Calculated properties

| compound | system | theory | remark | result |
|---|---|---|---|---|
| the gas-phase abstraction Ti(N(CH3)2)2Cl2 + NH2 → Ti(CH3NCH2)(N(CH3)2)Cl2 + NH3 | - | transition-state theory with Eckart tunneling on PBE0-D3(BJ)//ωB97X-D3(BJ) | not checked against measurements | log₁₀[k<sub>∞</sub>(100 °C)/(cm³ molec⁻¹ s⁻¹)] -14.0; log₁₀[k<sub>∞</sub>(200 °C)/(cm³ molec⁻¹ s⁻¹)] -14.0; log₁₀[k<sub>∞</sub>(300 °C)/(cm³ molec⁻¹ s⁻¹)] -14.0; log₁₀[k<sub>∞</sub>(400 °C)/(cm³ molec⁻¹ s⁻¹)] -14.0 |
| the gas-phase silylation WH2Cp2 + Si2Cl6 → WH(SiCl3)Cp2 + SiHCl3 | - | transition-state theory with Eckart tunneling on PW6B95-D3(BJ)//ωB97X-D3(BJ) | not checked against measurements; part of the path wasn't followed, so the barrier may be higher | log₁₀[k<sub>∞</sub>(100 °C)/(cm³ molec⁻¹ s⁻¹)] -24.6; log₁₀[k<sub>∞</sub>(200 °C)/(cm³ molec⁻¹ s⁻¹)] -22.8; log₁₀[k<sub>∞</sub>(300 °C)/(cm³ molec⁻¹ s⁻¹)] -21.6; log₁₀[k<sub>∞</sub>(400 °C)/(cm³ molec⁻¹ s⁻¹)] -20.8 |
| gas-phase oxidative addition Rh(hfac)(CO)<sub>2</sub> + NH<sub>3</sub> -> RhH(hfac)(NH<sub>2</sub>)(CO)<sub>2</sub> (hfac = hexafluoroacetylacetonate) | hfac: hexafluoroacetylacetonate | transition-state theory with Eckart tunneling on PW6B95-D3(BJ)//ωB97X-D3(BJ) | the same calculation in ωB97M-V missed its lab check on rates; may be far slower at low pressure | log₁₀[k<sub>∞</sub>(100 °C)/(cm³ molec⁻¹ s⁻¹)] -37.6; log₁₀[k<sub>∞</sub>(200 °C)/(cm³ molec⁻¹ s⁻¹)] -32.5; log₁₀[k<sub>∞</sub>(300 °C)/(cm³ molec⁻¹ s⁻¹)] -29.1; log₁₀[k<sub>∞</sub>(400 °C)/(cm³ molec⁻¹ s⁻¹)] -26.6 |
| gas-phase reaction CoCp2 + SiCl(OSiH3)3 → CoCpCl + Si(OSiH3)3(cyclo[CHCHCHCHCH]) | second reactant: a molecular model of a chloride; surface modeled: silica | transition-state theory with Eckart tunneling on PBE0-D3(BJ)//ωB97X-D3(BJ) | not checked against measurements; needs a change of spin, so may be far slower; another path, which needs no crossing of spins, may set the rate | log10 of the second-order rate constant (cm^3 molecule^-1 s^-1) for the S = 3/2 pathway at 100 °C in the infinite-pressure limit -32.9; log10 of the second-order rate constant (cm^3 molecule^-1 s^-1) for the S = 3/2 pathway at 200 °C in the infinite-pressure limit -29.3; log10 of the second-order rate constant (cm^3 molecule^-1 s^-1) for the S = 3/2 pathway at 300 °C in the infinite-pressure limit -27.0; log10 of the second-order rate constant (cm^3 molecule^-1 s^-1) for the S = 3/2 pathway at 400 °C in the infinite-pressure limit -25.3 |
| the gas-phase ligand exchange WH2Br3 + AlH3 → WH3Br2 + AlH2Br | - | transition-state theory with Eckart tunneling on ωB97M-V//ωB97X-D3(BJ) | not checked against measurements; in ωB97M-V at 300 °C it's limited by collisions, so only an upper bound; overstated, as the saddle lies below the reactants; the pair may be trapped as a complex; strong spin-orbit coupling is left out | log₁₀[k<sub>∞</sub>(100 °C)/(cm³ molec⁻¹ s⁻¹)] -9.4; log₁₀[k<sub>∞</sub>(200 °C)/(cm³ molec⁻¹ s⁻¹)] -9.3; log₁₀[k<sub>∞</sub>(300 °C)/(cm³ molec⁻¹ s⁻¹)] -9.3; log₁₀[k<sub>∞</sub>(400 °C)/(cm³ molec⁻¹ s⁻¹)] -9.3 |
| homogeneous gas-phase step Rh(Me-amd)(CO)<sub>2</sub> + Cl ⟶ Rh(CH<sub>3</sub>NC(CH<sub>3</sub>)NCH<sub>2</sub>)(CO)<sub>2</sub> + HCl, with Me-amd = N,N'-dimethylacetamidinate | Me-amd: N,N'-dimethylacetamidinate | transition-state theory with Eckart tunneling on PW6B95-D3(BJ)//ωB97X-D3(BJ) | not checked against measurements; in ωB97M-V at 300 °C it's limited by collisions, so only an upper bound; overstated, as the saddle lies below the reactants | log₁₀[k<sub>∞</sub>(100 °C)/(cm³ molec⁻¹ s⁻¹)] -9.4; log₁₀[k<sub>∞</sub>(200 °C)/(cm³ molec⁻¹ s⁻¹)] -9.3; log₁₀[k<sub>∞</sub>(300 °C)/(cm³ molec⁻¹ s⁻¹)] -9.3; log₁₀[k<sub>∞</sub>(400 °C)/(cm³ molec⁻¹ s⁻¹)] -9.3 |
| gas-phase ligand exchange PtH2(CH3)Cp + BH3 → PtH3Cp + BH2CH3 | - | transition-state theory with Eckart tunneling on CCSD(T)//ωB97X-D3(BJ) | not checked against measurements; a lower saddle may exist; part of the path wasn't followed, so the barrier may be higher; its basis overbinds saddles with such heavy atoms, so the barrier is probably too low | log₁₀[k<sub>∞</sub>(100 °C)/(cm³ molec⁻¹ s⁻¹)] -23.4; log₁₀[k<sub>∞</sub>(200 °C)/(cm³ molec⁻¹ s⁻¹)] -21.2; log₁₀[k<sub>∞</sub>(300 °C)/(cm³ molec⁻¹ s⁻¹)] -19.8; log₁₀[k<sub>∞</sub>(400 °C)/(cm³ molec⁻¹ s⁻¹)] -18.7 |
| vapor-phase conversion of SnCl<sub>4</sub> and Ga(CH<sub>3</sub>)<sub>3</sub> into Sn(CH<sub>3</sub>)Cl<sub>3</sub> and Ga(CH<sub>3</sub>)<sub>2</sub>Cl by exchange of ligands | - | transition-state theory with Eckart tunneling on PBE0-D3(BJ)//ωB97X-D3(BJ) | not checked against measurements | log₁₀[k<sub>∞</sub>(100 °C)/(cm³ molec⁻¹ s⁻¹)] -17.4; log₁₀[k<sub>∞</sub>(200 °C)/(cm³ molec⁻¹ s⁻¹)] -16.8; log₁₀[k<sub>∞</sub>(300 °C)/(cm³ molec⁻¹ s⁻¹)] -16.4; log₁₀[k<sub>∞</sub>(400 °C)/(cm³ molec⁻¹ s⁻¹)] -16.1 |
| vapor-phase conversion of WO(CH<sub>3</sub>)<sub>2</sub>F<sub>2</sub> and Al(CH<sub>3</sub>)<sub>3</sub> into WO(CH<sub>3</sub>)<sub>3</sub>F and Al(CH<sub>3</sub>)<sub>2</sub>F by exchange of ligands | - | transition-state theory with Eckart tunneling on PW6B95-D3(BJ)//ωB97X-D3(BJ) | not checked against measurements; in ωB97M-V at 300 °C it's limited by collisions, so only an upper bound; overstated, as the saddle lies below the reactants | log₁₀[k<sub>∞</sub>(100 °C)/(cm³ molec⁻¹ s⁻¹)] -9.5; log₁₀[k<sub>∞</sub>(200 °C)/(cm³ molec⁻¹ s⁻¹)] -9.5; log₁₀[k<sub>∞</sub>(300 °C)/(cm³ molec⁻¹ s⁻¹)] -9.6; log₁₀[k<sub>∞</sub>(400 °C)/(cm³ molec⁻¹ s⁻¹)] -10.1 |
| MoOCl<sub>3</sub> + BCl<sub>3</sub> → Mo(BCl<sub>2</sub>O)Cl<sub>4</sub> (addition, gas phase) | - | transition-state theory with Eckart tunneling on PBE0-D3(BJ)//ωB97X-D3(BJ) | not checked against measurements; may be far slower at low pressure | log₁₀[k<sub>∞</sub>(100 °C)/(cm³ molec⁻¹ s⁻¹)] -15.7; log₁₀[k<sub>∞</sub>(200 °C)/(cm³ molec⁻¹ s⁻¹)] -15.6; log₁₀[k<sub>∞</sub>(300 °C)/(cm³ molec⁻¹ s⁻¹)] -15.6; log₁₀[k<sub>∞</sub>(400 °C)/(cm³ molec⁻¹ s⁻¹)] -15.5 |
| the gas-phase addition WO2Cl2 + HBr → WO(OH)BrCl2 | - | transition-state theory with Eckart tunneling on ωB97M-V//ωB97X-D3(BJ) | not checked against measurements; part of the path wasn't followed, so the barrier may be higher; may be far slower at low pressure | log₁₀[k<sub>∞</sub>(100 °C)/(cm³ molec⁻¹ s⁻¹)] -18.8; log₁₀[k<sub>∞</sub>(200 °C)/(cm³ molec⁻¹ s⁻¹)] -17.7; log₁₀[k<sub>∞</sub>(300 °C)/(cm³ molec⁻¹ s⁻¹)] -17.0; log₁₀[k<sub>∞</sub>(400 °C)/(cm³ molec⁻¹ s⁻¹)] -16.4 |
| the gas-phase ligand exchange SiBr4 + GeH4 → SiHBr3 + GeH3Br | - | transition-state theory with Eckart tunneling on CCSD(T)//ωB97X-D3(BJ) | not checked against measurements; its basis overbinds saddles with such heavy atoms, so the barrier is probably too low | log₁₀[k<sub>∞</sub>(100 °C)/(cm³ molec⁻¹ s⁻¹)] -40.9; log₁₀[k<sub>∞</sub>(200 °C)/(cm³ molec⁻¹ s⁻¹)] -35.0; log₁₀[k<sub>∞</sub>(300 °C)/(cm³ molec⁻¹ s⁻¹)] -31.2; log₁₀[k<sub>∞</sub>(400 °C)/(cm³ molec⁻¹ s⁻¹)] -28.4 |